Computed values

PBEsol ΔSCF on r2SCAN+rVV10 geometries gives a surface C atom (bonded to 3 H, and to C of the adsorbate; 2.2 Å above the adsorbate-free surface's top heavy atom) beside reacted hexafluorobutadiene (split into C5H3F5 (with CH3 from the slab, with no bond to the surface) and F (on Si)) on amorphous SiO2 with 4.1 Si-CH3 groups/nm² (at a coverage of 0.69/nm²) (remark: its lab check passed, but had no case like this; one small patch, and a learned potential made the glass; other products may be lower) a core-level C 1s binding energy (from the vacuum level of the adsorbate-free surface, calibrated to one measured line) of 290.75 eV.
RPBE ΔSCF on r2SCAN+rVV10 geometries predicts that a C atom (in CO; bonded to O, and to Ir of the surface; one of 2 alike) of reacted W(CO)6 (split into C4O4W (on Ir) and 2 × CO (on Ir)) on clean Ir(111) surface (at a coverage of 0.98/nm²) (remark: its lab check passed, but had no case like this; other products may be lower) has a core-level C 1s binding energy (from the Fermi level, calibrated to one measured line) of 285.93 eV.
RPBE ΔSCF on r2SCAN+rVV10 geometries predicts that a C atom (bonded to 3 H and N; one of 6 alike) of gaseous tris(dimethylamino)silane (SiH(NMe2)3) (free molecule) has a core-level C 1s binding energy (from the vacuum level, calibrated to one measured line) of 291.03 eV and a core-level C 1s binding-energy shift (relative to C bonded to 4 H in gaseous CH4) of 0.19 eV.
RPBE ΔSCF on r2SCAN+rVV10 geometries gives a C atom (in C8H13Pt; bonded to 3 H and Pt) of the adsorbed product of the step Pt(MeCp)Me3 → Pt(MeCp)Me2* + Me* on clean Mo(110) surface (at a coverage of 0.89/nm²) (remark: its lab check passed, but had no case like this; the product may have lower forms; a charge-transfer final state, so the main line may lie higher) a core-level C 1s binding energy (from the Fermi level, calibrated to one measured line) of 283.51 eV.
HSE06 ΔSCF on r2SCAN+rVV10 geometries predicts that a C atom (in C5O5W; bonded to O and W; one of 5 alike) of reacted W(CO)6 (split into C5O5W (on Si) and CO (on Si)) on p(2×2) asymmetric-dimer reconstruction of clean Si(100) (at a coverage of 0.85/nm²) (remark: its lab check passed, but had no case like this; other products may be lower; less sure, as electrons probably drifted into a level that the hole pulls down) has a core-level C 1s binding energy (from the vacuum level of the adsorbate-free surface, calibrated to one measured line) of 292.16 eV.
r2SCAN ΔSCF on r2SCAN+rVV10 geometries gives a C atom (bonded to 3 H and Al) of intact adsorbed AlMe on hydroxylated alpha-phase Al2O3 (0001) with 15.3 × 10¹⁴ bridging OH groups per cm² (at a coverage of 0.73/nm²) (remark: its lab check passed, but had no case like this; at best metastable, as a reacted form is lower; a bond of the surface opens) a core-level C 1s binding energy (from the vacuum level of the adsorbate-free surface, calibrated to one measured line) of 286.70 eV.
PBEsol ΔSCF on r2SCAN+rVV10 geometries predicts that a C atom (in C12H27HfO3; bonded to O and 3 C; one of 3 alike) of the adsorbed product of the step O-H* + Hf(OtBu)4 → O-Hf(OtBu)3* + tBuOH on surface-hydroxylated m-HfO2(-111) (2.3 OH_t and 2.3 OH_br per nm²) (at a coverage of 0.76/nm²) (remark: its lab check passed, but had no case like this; the product may have lower forms) has a core-level C 1s binding energy (from the vacuum level of the adsorbate-free surface, calibrated to one measured line) of 291.85 eV.
r2SCAN ΔSCF on r2SCAN+rVV10 geometries gives a C atom (bonded to 3 H and O; one of 4 alike) of gaseous tetramethoxotin (Sn(OMe)4) (isolated molecule) a core-level C 1s binding energy (from the vacuum level, calibrated to one measured line) of 292.08 eV, a core-level C 1s binding-energy shift (relative to C bonded to 4 H in gaseous CH4) of 1.24 eV, an initial-state part of the C 1s shift (relative to C bonded to 4 H in gaseous CH4) of 1.78 eV and a final-state (screening) part of the C 1s shift (relative to C bonded to 4 H in gaseous CH4) of -0.54 eV.
HSE06 ΔSCF on r2SCAN+rVV10 geometries gives a C atom (bonded to H and 2 C; one of 2 alike) of gaseous 1,3-butadiene (free molecule) a core-level C 1s binding energy (from the vacuum level, calibrated to one measured line) of 290.85 eV and a core-level C 1s binding-energy shift (relative to C bonded to 4 H in gaseous CH4) of 0.01 eV.
r2SCAN ΔSCF on r2SCAN+rVV10 geometries gives a C atom (bonded to H and 2 N; C-N 1.32 to 1.34 Å) of intact adsorbed 1,2,4-triazole on Ru(0001) fully covered with fcc-site H (at a coverage of 0.99/nm²) (remark: its lab check passed, but had no case like this; a charge-transfer final state, so the main line may lie higher) a core-level C 1s binding energy (from the Fermi level, calibrated to one measured line) of 286.40 eV.
r2SCAN ΔSCF on r2SCAN+rVV10 geometries predicts that a C atom (bonded to 2 H, O and C; C-O 1.41 Å, C-C 1.51 Å; one of 3 alike) of intact adsorbed Si(OEt)4 on clean a-InGaZnO4 slab (at a coverage of 0.86/nm²) (remark: its lab check passed, but had no case like this; one small patch, and a learned potential made the glass; at best metastable, as a reacted form is lower) has a core-level C 1s binding energy (from the vacuum level of the adsorbate-free surface, calibrated to one measured line) of 291.96 eV.
PBEsol ΔSCF on r2SCAN+rVV10 geometries predicts that a C atom (bonded to H and 2 C; one of 5 alike) of intact adsorbed aniline on clean Al(111) surface (at a coverage of 0.91/nm²) (remark: its lab check passed, but had no case like this) has a core-level C 1s binding energy (from the Fermi level, calibrated to one measured line) of 284.82 eV.
r2SCAN ΔSCF on r2SCAN+rVV10 geometries gives a C atom (bonded to 3 H and N; one of 5 alike) of intact adsorbed HfCp(NMe2)3 on clean monoclinic ZrO2(-111) slab (at a coverage of 0.75/nm²) (remark: its lab check passed, but had no case like this) a core-level C 1s binding energy (from the vacuum level of the adsorbate-free surface, calibrated to one measured line) of 290.24 eV.
r2SCAN ΔSCF on r2SCAN+rVV10 geometries predicts that a C atom (in C4H10Al; bonded to 2 H, C and Al) of reacted AlEt3 (split into C4H10Al (on Ni) and C2H5 (on Si)) on bare NiSi(010), in the setting Pnma, whose b is the shortest axis (coverage 0.89 per nm²) (remark: its lab check passed, but had no case like this; the thin slab distorts; the surface is metastable, as it has a lower form; other products may be lower) has a core-level C 1s binding energy (from the Fermi level, calibrated to one measured line) of 283.66 eV.
PBEsol ΔSCF on r2SCAN+rVV10 geometries gives a C atom (in C3H7O2; bonded to 2 H and 2 C) of reacted EtCOOH (turned into C3H7O2 (with H from the slab, on Si)) on Si0.5Ge0.5(100)-(2×1), with one H on each dimer atom (coverage 0.82 per nm²) (remark: one random arrangement of the alloy; other products may be lower) a core-level C 1s binding energy (from the vacuum level of the adsorbate-free surface, calibrated to one measured line) of 289.90 eV.
r2SCAN ΔSCF on r2SCAN+rVV10 geometries predicts that a C atom (bonded to H and 2 C, and to 2 Co of the surface) of intact adsorbed acetylacetone (enol) on bare Co(0001) (coverage 1.19 per nm²) (remark: its lab check passed, but had no case like this) has a core-level C 1s binding energy (from the Fermi level, calibrated to one measured line) of 284.51 eV.